Calculated properties

MACE-MPA-0 (machine-learned potential) gives MoFe₃Si₂ (P4/mmm, no. 123) ([001] axis strained uniaxially by +1.6%) a volume of 11.1 Å³/atom.
DFT (PBEsol) predicts that Al4SnSiSe2 (I-4) (remark: without LO-TO splitting) has a top optical phonon of 423 cm-1.